Computed values

According to RPBE energies in a Boltzmann average over cells with 0 to 3 CO, Pt(111) (ε = −2%, T = 180 °C) has a CO surface coverage of 0.25 ML.
According to RPBE energies in a Boltzmann average over cells with 0 to 3 CO, Os(0001)-supported Ag3Pd with an interlayer of Pt (0 °C) has a CO surface coverage of 0.25 ML.